Calculated properties

At the r²SCAN+rVV10 level, MgCl<sub>2</sub>·H<sub>2</sub>O (Pnma) shows a quadrupole coupling size (O) of 9.74 MHz and a highest NQR line (O) of 2.73 MHz.